Compound; Symmetry; System; Method; Result
hexagonal CrSn₂; P6₄22, #181; (0001) slab, t_film = 5.0 Å; DFT-PBEsol; "average nearest-neighbor distance 2.816 Å; vertical distance between the film's topmost and bottommost nuclei 2.775 Å; closest atom–atom distance 2.816 Å"
YNi2B2C; I4/mmm; (100) surface, 3.5 Å film; DFT-PBE; "average nearest-neighbor distance 1.809 Å; vertical distance between the film's topmost and bottommost nuclei 1.935 Å; closest atom–atom distance 1.472 Å"
rutile-type iridium dioxide; -; (0 0 1) slab, t_film = 6.3 Å; DFT-PBEsol; "average nearest-neighbor distance 1.905 Å; vertical distance between the film's topmost and bottommost nuclei 4.806 Å; closest atom–atom distance 1.881 Å"
Ga3PAsSb; Cm; (010) surface, 4.1 Å film; DFT-PBE; "average nearest-neighbor distance 2.402 Å; vertical distance between the film's topmost and bottommost nuclei 3.105 Å; closest atom–atom distance 2.318 Å"
rhombohedral LaGaO3; R-3c; (11-20) surface, 8.3 Å film; DFT-PBEsol; "average nearest-neighbor distance 2.017 Å; vertical distance between the film's topmost and bottommost nuclei 7.452 Å; closest atom–atom distance 1.883 Å"
monoclinic In₈Se₅S₃; Cm, #8; two-dimensional (2D) nanosheet, 1 ML; PBE+D3(BJ); "average nearest-neighbor distance 2.587 Å; geometric thickness (center to center of the outermost atoms) 5.486 Å; lattice parameter along the a axis 3.957 Å; lattice constant b 13.69 Å"
Sn (tin); -; thin (110)-oriented layer, roughly 12 Å in thickness, outermost Sn sites occupied by Ge; DFT-PBEsol; "average nearest-neighbor distance 2.866 Å; geometric thickness (center to center of the outermost atoms) 9.890 Å; distance from a substituent to the closest unsubstituted atom of the slab 2.778 Å"
tetragonal PbSnSe₂; P4/nmm, #129; (1 0 0) slab, t_film = 4.3 Å; DFT-PBE; "average nearest-neighbor distance 2.813 Å; vertical distance between the film's topmost and bottommost nuclei 2.023 Å; closest atom–atom distance 2.788 Å"